Computed values

Ge₃C₅ in Cm by AM05 (remark: doubtful: it includes the strain energy of another functional's geometry) => mixing energy relative to Ge and C in the P63/mmc structure 728.6 meV atom⁻¹
Ge₃C in Imm2 by AM05 (remark: doubtful: it includes the strain energy of another functional's geometry) => mixing energy relative to Ge and C in the P63/mmc structure 434.3 meV atom⁻¹